Al2As3B (space group Imm2), +0.75% shear strain between [001] and [100]; LDA; energy relative to the unstrained cell 0.229 meV/atom; shear stress 0.505 GPa
ordered In0.25Ga0.75P0.5Sb0.5 (space group Cmm2); B3PW91; calculated smallest direct gap 0.814 eV
BaTiO3 (space group Amm2); MACE-MPA-0 (machine-learned potential); formation energy -3.23 eV per atom [measured: BaTiO3 (P4mm): formation enthalpy -1659.8 kJ/mol (298 K)]
GdPd2Si2 (space group I4/mmm), -3% uniaxial strain along [001]; r²SCAN; density of states within about 0.2 eV of the Fermi level 0.425 states/eV per atom; spin polarisation near the Fermi level -8.96 %; largest spin moment on one atom 6.821 μB; energy relative to the unstrained cell 5.842 meV/atom; uniaxial stress, positive in tension -3.723 GPa
sodium lanthanum tin oxide (NaLaSn2O6) (space group P4/mmm); SevenNet-l3i5+D3(BJ) (machine-learned potential); lowest optical phonon at the zone centre (negative if imaginary) -48.70 cm⁻¹
BaSeF6 (space group C2), on the lattice of BaSF6; HSE06+BSE; median energy of the optical transitions 9.478 eV
ordered RuAs1.5P0.5 (space group Pm), +1.2% biaxial strain in the (001) plane; PET-OMAD-S (machine-learned potential); energy relative to the unstrained cell 4.527 meV/atom; mean in-plane stress, positive in tension 3.728 GPa
Pt3Se4Te2 (space group Cm), at 1.5 GPa; r2SCAN+D3(BJ); lattice constant a 12.01 Å; lattice constant b 3.845 Å; lattice constant c 8.304 Å; density 10.03 g/cm³; mean distance to the nearest neighbour 2.556 Å; shortest distance from Pt to its first shell of neighbours 2.505 Å